Computed values

r²SCAN+rVV10 gives the etch step (*Si)2SiBr2 + Br(g) → (*Si)SiBr3 + *Si• (Br• breaking the Si-Si back bond; once the site has reacted with 1 Br2) on dimer-reconstructed Si(100)-(2×1) surface with each dimer atom capped by one Br (A = 1.18 nm² per surface cell) (remark: this method missed its lab check on barriers; a barrierless path may exist; a lower path may exist; includes the strain of a crowded layer; one ligand starts as a bridge to another atom; other bonds change too; semilocal DFT tends to lower or remove radicals' barriers; the saddle covers only part of the step) an energy barrier for the back reaction of 0.84 eV.
RPBE//r²SCAN+rVV10 gives the reaction O-Mg(C5H5)* + NH3 → O-Mg(NH2)* + CpH (co-reactant's ligand exchange; following O-H* + MgCp2 → O-Mg(C5H5)* + CpH; the grafted Mg is bonded to one O and one OH of the surface) on α-cristobalite SiO₂(101) with single silanols (one OH per surface Si) at 4.9 per nm² (lateral cell area of 1.63 nm²) (remark: r2SCAN+rVV10 missed its lab check on barriers; other bonds change too) a barrier for the back reaction of the adsorbed products of 1.33 eV.